Simulation summary

crystal, system, functional, remark, result
an O vacancy with added N near the interface of amorphous HfO2 on amorphous InGaZn4O7, 0.2 Å into the amorphous HfO2 from interface 1, TASK, one site in one model; shallow levels aren't counted; the passivant doesn't stay bonded at the defect; a nearby site is lower; a lower state of another sort isn't counted; includes a wider rearrangement of the stack; a more oxidized form may be more stable, most stable defect charge state with the Fermi energy at the amorphous InGaZn4O7 valence-band edge 5 e
fluorine interstitial near the heterointerface of an amorphous Al2O3 film on amorphous InGaZn4O7, "depth 0.3 Å in amorphous Al2O3 measured from interface 1, bonds to 2 Al in the +3 charge state and to 1 Al and 1 Zn in the -1 state", HISS, one site in one model; shallow levels aren't counted; includes a wider rearrangement of the stack; a charge that is stable in HSE06 wasn't tried in r2SCAN; the defect moves or rebonds away from this site; its depth differs with its charge, "most stable defect charge state with the Fermi energy at the amorphous InGaZn4O7 valence-band edge 3 e; q(E_F = E_CBM), a-InGaZn4O7 -1 e"